{"compound": "scission of CH3CHCH2* into CH3CCH2* and H* on the (100) face of the δ phase of Ni2Si terminated by Ni (axes b < a < c)", "method": "harmonic transition-state theory on RPBE//rev-vdW-DF2", "log₁₀ of the forward rate constant k_f (s⁻¹) at 200 °C": 1.2, "log₁₀ of the forward rate constant k_f (s⁻¹) at 300 °C": 3.2, "log₁₀ of the forward rate constant k_f (s⁻¹) at 400 °C": 4.6, "log10 of the backward rate constant in site⁻¹ s⁻¹ at 300 °C and unit coverages": 9.1, "reactive sticking coefficient at 300 °C (log10)": -8.9}
{"compound": "TaN", "space_group": "P-6m2", "system": "Ti migration by the interstitial mechanism", "method": "r2SCAN", "remark": "not checked against measurements; a lower path may be missing", "E_m in the (001) plane [eV]": 2.32, "upper bound on the 3D migration barrier [eV]": 2.63, "solution energy at the highest saddle point, relative to bulk Ti [eV]": 13.37}
{"compound": "gas-phase reaction TaF4(OtBu) → TaF3(OtBu) + F", "method": "ωB97M(2)//PBE0-D3(BJ)", "bond dissociation energy at 298 K (as an enthalpy) [kJ/mol]": 585.5}
{"compound": "Ni", "space_group": "Fm-3m", "system": "in shear on (110) along [1-10], other stresses relaxed", "method": "PBEsol", "remark": "not checked against measurements", "engineering shear strain at peak shear stress [%]": 17.5}
{"compound": "amorphous InGaZnO4 (cooled at 270 K/ps)", "system": "Zn atom (neighbours O at 1.89, 1.90, 2.02 and 2.10 Å; nearest metal Ga at 2.73 Å; 2.56 Å from the defect) at interstitial H (charge +1; as a hydroxyl; nearest metals Ga at 2.4 Å, Zn at 2.4 Å, Zn at 2.6 Å, Zn at 2.9 Å and Zn at 3.2 Å)", "method": "HSE06 on r2SCAN geometries", "remark": "such values missed their lab check; a learned potential made the glass", "C_Q (e²qQ/h) of ⁶⁷Zn [MHz]": -26.5, "electric-field-gradient (EFG) asymmetry η": 0.76}
{"compound": "gas-phase dissociative ionization e⁻ + Zr(SiMe3)Cl3 → Zr(SiMe3)Cl2⁺ (rearranged) + Cl + 2 e⁻", "method": "ωB97M-V//ωB97X-D3(BJ)", "remark": "not checked against measurements", "thermochemical threshold at 0 K [eV]": 11.41}
{"compound": "gas-phase reaction IrCl(CO)2 + H2 → IrH(CO)2 + HCl", "method": "CCSD(T)//PBE0-D3(BJ)", "remark": "not checked against measurements; the saddle lies below the separated products; oxidative addition wasn't searched", "apparent enthalpy barrier of the single step at 298 K, relative to infinitely separated reactants [kJ/mol]": 41.2}
{"compound": "gas-phase ion-pair formation e⁻ + (SiMeCl2)2 → CH3SiClSiCl2CH3⁺ (rearranged) + Cl⁻ + e⁻", "system": "parent molecule: 1,1,2,2-tetrachloro-1,2-dimethyldisilane", "method": "PBE0-D3(BJ)//ωB97X-D3(BJ)", "remark": "not checked against measurements", "thermochemical threshold at 0 K [eV]": 7.91}